Calculated properties

When a substitutional manganese impurity at the titanium site in hexagonal AlNTi2 (space group P6_3/mmc) is calculated with optB86b-vdW on r2SCAN geometries, the magnetic moment of Mn is 2.37 μB.
When manganese diffusion via vacancies in hexagonal vanadium aluminum carbide (space group P6_3/mmc) (substituting for Al, as a complex with a vacant Al site) is calculated with PBEsol on r2SCAN geometries, the magnetic moment of Mn (in the lowest state) is 2.82 μB.